{"compound": "CsLiSnBr4Cl2", "space_group": "C2", "method": "AM05", "volume [Å³/atom]": 37}
{"compound": "Ag2ZnBr4", "space_group": "I-4, no. 82", "method": "DFT-HSE06", "bulk modulus [GPa]": 12}